Computed values

| formula | symmetry | system | theory | remark | result |
|---|---|---|---|---|---|
| Cd₂PtO₄ (cadmium platinum oxide) | Cmmm, orthorhombic | - | BEEF-vdW | - | shear modulus (VRH average) 40.42 GPa; aggregate Young's modulus Y (VRH) 106.6 GPa; isotropic Poisson ratio (VRH) 0.318; polycrystalline P-wave velocity 4.449 km/s; S-wave velocity of the polycrystalline material 2.297 km/s |
| Mg5RhZn | P4/mmm | - | PET-OMAD-S (machine-learned potential) | - | shear modulus (VRH average) 26.43 GPa; aggregate Young's modulus Y (VRH) 67.85 GPa; c11 96.65 GPa; c12 20.90 GPa; c13 42.70 GPa; c33 65.00 GPa |
| Sr₃PbO₄ (strontium lead oxide) | Pm3̄m, cubic | on the lattice of Sr3CaO4 | MACE-MPA-0 (machine-learned potential) | - | shear modulus (VRH average) 54.65 GPa; aggregate Young's modulus Y (VRH) 139.7 GPa; c11 201.8 GPa; c12 56.32 GPa; c44 45.07 GPa; isotropic Poisson ratio (VRH) 0.278 |
| RbGaHf₂O₆ (rubidium gallium hafnium oxide) | P4/mmm, tetragonal | - | MACE-MPA-0 (machine-learned potential) | - | shear modulus (VRH average) 75.51 GPa; aggregate Young's modulus Y (VRH) 191.8 GPa; c11 278.6 GPa; c12 81.09 GPa; c13 51.56 GPa; c33 324.1 GPa |
| V₄CrSe₄ (vanadium chromium selenide) | I4/m, tetragonal | - | PET-OMat-S (machine-learned potential) | - | shear modulus (VRH average) 32.45 GPa; aggregate Young's modulus Y (VRH) 81.35 GPa; c11 81.69 GPa; c12 58.25 GPa; c13 21.77 GPa; c33 128.5 GPa |
| Mg4Pd3Zn | R-3m | - | PET-MAD-S 1.6 (machine-learned potential) | - | shear modulus (VRH average) 28.10 GPa; aggregate Young's modulus Y (VRH) 75.61 GPa; c11 143.4 GPa; c12 61.02 GPa; c13 40.77 GPa; c33 161.5 GPa |
| Cs₂Ca₂AsSb | P4mm, tetragonal | - | SevenNet-0 (machine-learned potential) | doubtful: it relaxed to a cell whose proportions differ from the given one's by over 8% | shear modulus (VRH average) 8.66 GPa; aggregate Young's modulus Y (VRH) 22.20 GPa; c11 29.47 GPa; c12 14.64 GPa; c13 10.41 GPa; c33 24.15 GPa |
| magnesium hexafluorogermanate | P3̄1c, trigonal | - | SevenNet-0 (machine-learned potential) | - | shear modulus (VRH average) 34.97 GPa; aggregate Young's modulus Y (VRH) 80.86 GPa; c11 68.11 GPa; c12 11.54 GPa; c13 23.57 GPa; c33 115.5 GPa |
| InGa3PSb3 | P3m1 | - | SevenNet-0 (machine-learned potential) | - | shear modulus (VRH average) 15.40 GPa; aggregate Young's modulus Y (VRH) 40.94 GPa; c11 57.03 GPa; c12 28.73 GPa; c13 29.05 GPa; c33 75.19 GPa |
| Ag₂CdSiSTe₃ | Cm, monoclinic | Cm order with 50% unlike pairs | PET-MAD-S 1.6 (machine-learned potential) | - | shear modulus (VRH average) 13.06 GPa; aggregate Young's modulus Y (VRH) 35.57 GPa; maximum phonon frequency at Γ (simulation cell) 484.9 cm⁻¹; energy relative to the Cm ordering with 67% unlike pairs 2.083 meV atom⁻¹; isotropic Poisson ratio (VRH) 0.362; polycrystalline P-wave velocity 3.312 km/s |
| Cd₆S₄SeTe | Cm, monoclinic | - | Stillinger-Weber (force field) | - | shear modulus (VRH average) 34.36 GPa; aggregate Young's modulus Y (VRH) 85.68 GPa; isotropic Poisson ratio (VRH) 0.247; polycrystalline P-wave velocity 4.420 km/s; S-wave velocity of the polycrystalline material 2.562 km/s; Debye temperature from elastic constants 283.3 K |
| Pd-Au-Cd compound Pd₆Au₅Cd | P2/m, monoclinic | - | DFT-PBEsol | - | shear modulus (VRH average) 41.25 GPa; aggregate Young's modulus Y (VRH) 115.0 GPa; isotropic Poisson ratio (VRH) 0.393; polycrystalline P-wave velocity 3.931 km/s; S-wave velocity of the polycrystalline material 1.649 km/s; Debye temperature from elastic constants 221.1 K |
| BaLaTi₂C₅ (barium lanthanum titanium carbide) | P4/mmm, tetragonal | - | SevenNet-l3i5 (machine-learned potential) | - | shear modulus (VRH average) 42.70 GPa; aggregate Young's modulus Y (VRH) 116.9 GPa; c11 281.5 GPa; c12 127.1 GPa; c13 109.8 GPa; c33 153.6 GPa |
| Sc-Pt-Ni compound Sc₃PtNi₂ | P4/mmm, tetragonal | - | MACE-MPA-0 (machine-learned potential) | - | shear modulus (VRH average) 44.00 GPa; aggregate Young's modulus Y (VRH) 117.1 GPa; c11 169.4 GPa; c12 83.78 GPa; c13 87.89 GPa; c33 179.9 GPa |
| Ni2Ag2Sn3 | Amm2 | - | PET-OMat-S (machine-learned potential) | - | shear modulus (VRH average) 19.90 GPa; aggregate Young's modulus Y (VRH) 54.85 GPa; isotropic Poisson ratio (VRH) 0.379; polycrystalline P-wave velocity 3.487 km/s; S-wave velocity of the polycrystalline material 1.542 km/s; Debye temperature from elastic constants 192.4 K |
| V2Fe3Ni4 | C2/m | - | SevenNet-l3i5 (machine-learned potential) | - | shear modulus (VRH average) 59.40 GPa; aggregate Young's modulus Y (VRH) 159.2 GPa; isotropic Poisson ratio (VRH) 0.340; polycrystalline P-wave velocity 5.504 km/s; S-wave velocity of the polycrystalline material 2.712 km/s; Debye temperature from elastic constants 401.4 K |
| V-Fe-Pd compound V₂FePd₅ | P4̄m2, tetragonal | - | MACE-MPA-0 (machine-learned potential) | - | shear modulus (VRH average) 70.58 GPa; aggregate Young's modulus Y (VRH) 184.6 GPa; c11 214.0 GPa; c12 152.1 GPa; c13 124.2 GPa; c33 215.0 GPa |
| chromium diphosphide | P6₃/mmc, hexagonal | - | DFT-PBEsol | - | shear modulus (VRH average) 74.68 GPa; aggregate Young's modulus Y (VRH) 192.5 GPa; c11 185.6 GPa; c12 106.1 GPa; c13 98.76 GPa |
| manganese(II) hexafluorotitanate | P1̄, triclinic | - | DFT-PBEsol | - | shear modulus (VRH average) 19.27 GPa; aggregate Young's modulus Y (VRH) 37.10 GPa; maximum local spin moment 4.285 μB; isotropic Poisson ratio (VRH) -0.037; polycrystalline P-wave velocity 3.467 km/s; S-wave velocity of the polycrystalline material 2.495 km/s |
| Ta-Nb-Ru-Co compound Ta₂Nb₂Ru₅Co | P1̄, triclinic | - | PET-OMat-S (machine-learned potential) | - | shear modulus (VRH average) 95.08 GPa; aggregate Young's modulus Y (VRH) 252.2 GPa; maximum phonon frequency at Γ (simulation cell) 257.4 cm⁻¹; energy relative to the Cm ordering with 80% unlike pairs -0.002 meV atom⁻¹; isotropic Poisson ratio (VRH) 0.326; polycrystalline P-wave velocity 5.530 km/s |
| Ca₂AlNS₂ | Cmc2₁, orthorhombic | - | PET-MAD-S 1.6 (machine-learned potential) | - | shear modulus (VRH average) 29.66 GPa; aggregate Young's modulus Y (VRH) 77.50 GPa; isotropic Poisson ratio (VRH) 0.306; polycrystalline P-wave velocity 6.625 km/s; S-wave velocity of the polycrystalline material 3.499 km/s; Debye temperature from elastic constants 421.0 K |
| FeNi₃S₄ (iron nickel sulfide) | P4̄3m, cubic | - | PET-OMat-S (machine-learned potential) | - | shear modulus (VRH average) 19.14 GPa; aggregate Young's modulus Y (VRH) 50.49 GPa; c11 82.58 GPa; c12 28.49 GPa; c44 15.14 GPa; isotropic Poisson ratio (VRH) 0.319 |
| Sr12Ag2InGa | Cmmm | - | MACE-MPA-0 (machine-learned potential) | - | shear modulus (VRH average) 10.56 GPa; aggregate Young's modulus Y (VRH) 26.60 GPa; isotropic Poisson ratio (VRH) 0.260; polycrystalline P-wave velocity 3.035 km/s; S-wave velocity of the polycrystalline material 1.729 km/s; Debye temperature from elastic constants 163.8 K |
| InPS3Se | P1 | - | PET-OMat-S (machine-learned potential) | - | shear modulus (VRH average) 8.57 GPa; aggregate Young's modulus Y (VRH) 21.38 GPa; isotropic Poisson ratio (VRH) 0.248; polycrystalline P-wave velocity 2.808 km/s; S-wave velocity of the polycrystalline material 1.625 km/s; Debye temperature from elastic constants 178.2 K |